DFT results

SCC-DFTB+LJ (tight binding) predicts that C18H14O2S2 (P-1) (at 2 GPa) (remark: doubtful) has an electron effective mass of 2.89 electron masses.
DFT-r2SCAN gives ZrCo2Al (#123) (67% unlike-species pairs, P4/mmm ordering) a magnetic moment of 0.3 μB per atom. As measured, ZrCo2Al (L2_1, Fm-3m) has a saturation moment per atom of 0.152 μB.
DFT-PBEsol predicts that WAu8 (I4/mmm) has a density of states within about 0.2 eV of the Fermi level of 0.553 states/eV per atom.
DFT-r2SCAN gives MgCu5S5Se (#156) a computed band gap of 0.0 eV.